DFT results

crystal, space group, theory, maximum polar-mode LO frequency ωLO [cm^-1]
Er2CuGe4O12, P-1, r2SCAN and HSE06, 910
Ge2B2O5, P1, r2SCAN, 1418
K3InP2, Ibam, r2SCAN and r2SCAN+rVV10, 286
molybdenum dinitride, P6_3/mmc, r2SCAN, 774
BaMg2(BO3)2, P-1, r2SCAN, 1424
PtCrTaO6, P4_2nm, PBEsol+U, 819
Sr2Ge, Fm-3m, r2SCAN, 162
Ce3CoAlS7, P6_3, PBEsol+U, 482